compound  symmetry  system  method  remark  result
Hf1 O4 Zr1  Pc  La(Zr)-N(O) complex, polar orthorhombic phase, Hf and Zr in alternate (001) planes, charge 0, at a 3-fold site of O, C1 symmetry, local vibrational mode: the only one, mainly a stretch of O-N  RPBE at r²SCAN's lattice  its lab check passed, but had no case like this; may lie within the host's longitudinal optical band  harmonic frequency 772 cm^-1
Rh atom dissolved interstitially in amorphous La2O3  -  q = 0, ensemble mean over amorphous models, lowest-energy site in each  r2SCAN  this method missed its lab check; a learned potential made the glass; an electronic state is unsure  NN distance around Rh 2.06 Å